| Crystal | System | Method | Remark | Energy relative to the wurtzite phase [meV per formula unit] |
|---|---|---|---|---|
| zincblende Al0.75Sc0.25N with 8.33% of the anion sites occupied by As | zero stress, one Al36Sc12N44As4 special quasirandom structure (SQS) | DFT (LDA) | not checked against measurements | 108.4 |
| rock salt AlN with Ti on 8.33% of the cation sites and C on 8.33% of the anion sites | stress-free, one quasi-random Al44Ti4C4N44 cell | r2SCAN+rVV10 | this method missed its lab check | 251.1 |